DFT results

trigonal Ba1 Bi1 Nb1 O6 (P-31c); r2SCAN; CBM effective mass: 0.70 m_e
cubic Pb2Cm2O7 (Fd-3m); r2SCAN; CBM effective mass: 0.27 m_e